compound & symmetry & system & method & result \\
\hline
tetragonal Y$_{4}$Rh$_{2}$Co$_{2}$BC & I4/mmm & uniaxial [001] strain of -0.5% & DFT-PBEsol & magnetization M 0.1 μB per atom \\
trigonal Mg$_{2}$SnS$_{2}$Te & P3m1 & - & TASK & conduction-band effective mass 0.47 mₑ \\